Calculated properties

amorphous-phase InGaZnO4, Zn atom (with a share of the trapped electrons; neighbours O at 1.95, 2.00 and 2.14 Å; nearest metal Zn at 2.48 Å; 3.54 Å from the defect) at interstitial H (charge -1; as a hydroxyl; nearest metals Zn at 2.3 Å, In at 2.4 Å, Zn at 2.4 Å, Zn at 2.5 Å and Zn at 2.8 Å)
functional: LAK on r²SCAN geometries
remark: such values missed their lab check; a learned potential made the glass; it may ionize in a larger cell; metals trap two of the electrons, and in HSE06 such forms are almost never as stable as charge +1; includes a lasting rearrangement of the glass
electric quadrupole interaction constant C_Q(⁶⁷Zn): 20.1 MHz
electric field gradient asymmetry parameter: 0.68